Simulation summary

Formula	Symmetry	Theory	Calculated band gap Eg [eV]
orthorhombic Nb6Mo5Mn	Immm	DFT-HSE06	0.00